Task: estimate the r2SCAN result for the Hf-Fe-Al compound HfFe₂Al₅ (I4/mmm, no. 139).
Answer: magnetic Curie temperature 554 K, T_MF 1260 K and magnon energy bandwidth 497 meV

Task: estimate the r²SCAN+rVV10 result for lithium gold iodide (LiAuI₃) (P1̄, no. 2).
Answer: main component V_zz of the EFG tensor at Au -32.3 ×10²¹ V/m² and EFG asymmetry (Au) 0.07

Q: What does r²SCAN+rVV10 shifted to the HSE06 gap give for rubidium platinum phosphide (Rb₂PtP₂) (Cmcm, no. 63)?
A: The direct absorption coefficient at 589 nm is 7.0 per μm.

Q: What does r2SCAN give for the 193Ir Mössbauer spectrum of Fe3NiIr4 (I4/mmm)?
A: The ΔE_Q(Ir) is 1.79 mm/s, the main component V_zz of the EFG tensor at Ir is 11.3 ×10²¹ V/m² and the EFG asymmetry (Ir) is 0.40.